Computed values

α-cristobalite SiO2(101) with 4.9 single silanols per nm², reaction O-GeCl3* + NH3 → O-GeCl2(NH2)* + HCl (co-reactant's ligand exchange; following O-H* + GeCl4 → O-GeCl3* + HCl; the grafted Ge is bonded to one O of the surface), 1.63 nm² cell
functional: transition-state theory on r2SCAN+rVV10
remark: this method missed its lab check on barriers; the products lie above the transition state
log10 of the rate of crossing the barrier in s⁻¹ (from the gas at 1 Torr, per free site, 100 °C): 4.5
log10 of the rate of crossing the barrier in s⁻¹ (from the gas at 1 Torr, per free site, 200 °C): 3.7
log10 of the rate of crossing the barrier in s⁻¹ (from the gas at 1 Torr, per free site, 300 °C): 3.3
log10 of the rate of crossing the barrier in s⁻¹ (from the gas at 1 Torr, per free site, 400 °C): 3.0
log10 of the rate constant of crossing the barrier in s⁻¹ (from the adsorbed state, 100 °C): 5.2
log10 of the rate constant of crossing the barrier in s⁻¹ (from the adsorbed state, 200 °C): 6.7